DFT results

Zr4VCN4 (P1)
functional: DFT-PBEsol
average DOS within approximately ±0.4 eV of the Fermi level: 0.389 states/eV per atom